DFT results

## As1 Ba1 Mg2 P1 (P3m1)
PET-OMat-S (machine-learned potential) results
volume per atom: 27 Å³/atom